Computed values

With PET-MAD-S 1.6 (machine-learned potential), we obtain for rhombohedral Sc$_{2}$InAlN$_{4}$ (R3m) (20% unlike-species pairs, R3m ordering) a relative energy taking the R$\bar{3}$m atomic ordering with 40% unlike-species pairs as zero of -0.084 meV per atom.